At the rev-vdW-DF2 level, a neutral B vacancy in r-BN (R3m) (32-atom cell) (remark: doubtful) shows a net spin moment of the cell of 3 μB.
According to PBEsol, a neutral H vacancy in CsKHCl (P4mm) (32-atom cell) has a net spin moment of the cell of 1 μB and a largest spin moment on one atom of 0.016 μB.
At the PBEsol level, P substituting for S (next to 1 Mg and 3 Zn) in Mg2CdZnS4 (R3m) (1 in 16) (remark: doubtful) shows a net spin moment of the cell of 1.002 μB and a largest spin moment on one atom of 0.250 μB.
According to PBEsol, vanadium substituting for Ti (site 1 of 2) in orthorhombic ordered Hf0.25Ti0.75O2 (Immm, orthorhombic) (1 of 9 replaced) has a net spin moment of the cell of 1 μB.
At the LAK level, Sn substituting for Al (next to 2 P and 2 Sb) in In2Al2AsPSb2 (Pmm2) (25% Sn) (remark: doubtful: the moment doesn't fit the electron count, so bands are partly filled on this k-mesh) shows a net spin moment of the cell of 0.502 μB and a largest spin moment on one atom of 0.119 μB.
At the r2SCAN+rVV10 level, neutral vanadium on the Li site in orthorhombic Li2VAlO4 (Pmmn, orthorhombic) (32-atom host supercell) shows a net spin moment of the cell of 10 μB and a largest spin moment on one atom of 1.738 μB.
According to vdW-DF2, Vac_Zn^{0} in monoclinic ZnSiO3 (C2/m, monoclinic) (30-atom host supercell) (remark: doubtful) has a net spin moment of the cell of 1.911 μB.
At the PBE level, a neutral Sb vacancy (site 5 of 5) in Ga4AlSb5 (Cm) (30-atom cell) (remark: doubtful: the moment doesn't fit the electron count, so bands are partly filled on this k-mesh) shows a net spin moment of the cell of 0.556 μB and a largest spin moment on one atom of 0.037 μB.
At the PBEsol level, S_F (site 3 of 3) in rhombohedral Ba2HF3 (R3m, rhombohedral) (1 of 12 replaced) shows a net spin moment of the cell of 1 μB and a largest spin moment on one atom of 0.325 μB.
At the WC level, Mo_As in alpha-NaAsF6 (1 of 4 replaced) shows a net spin moment of the cell of 0.999 μB and a largest spin moment on one atom of 0.781 μB.
At the PW91 level, Vac_Mg^{0} in zinc-blende MgSe (32-atom host supercell) shows a net spin moment of the cell of 2 μB and a largest spin moment on one atom of 0.169 μB.
According to PBE, Vac_Cl^{0} (site 2 of 2) in rhombohedral CsRbO6Cl2 (R3m, rhombohedral) (30-atom host supercell) has a net spin moment of the cell of 1.001 μB and a largest spin moment on one atom of 0.338 μB.
According to PBEsol, Al_Si (next to 4 Si) in trigonal GeSi2 (P3m1, trigonal) (1 of 16 replaced) (remark: doubtful) has a net spin moment of the cell of 0.145 μB and a largest spin moment on one atom of 0.008 μB.
According to PBEsol+D3(BJ), Vac_Sb^{0} in β-Li3Sb (32-atom host supercell) (remark: doubtful: the moment doesn't fit the electron count, so bands are partly filled on this k-mesh) has a net spin moment of the cell of 0.852 μB and a largest spin moment on one atom of 0.011 μB.
According to vdW-DF-C09, Se_W^{0} in hexagonal ordered W0.5Mo0.5Se2 (P-6m2, hexagonal) (24-atom host supercell) has a net spin moment of the cell of 0.068 μB and a largest spin moment on one atom of 0.033 μB.
At the PBEsol level, Sn substituting for P in LiZnPS4 (I-4) (1 in 5) (remark: doubtful) shows a net spin moment of the cell of 0.461 μB and a largest spin moment on one atom of 0.034 μB.